Computed values

Calculations on monoclinic Co1 Cu1 Ni1 Rh1 [No. 5] with r2SCAN (remark: doubtful: it includes the strain energy of another functional's geometry) yield a configurational energy relative to the ordered Pmm2 structure containing 50% unlike pairs of -24.43 meV/atom.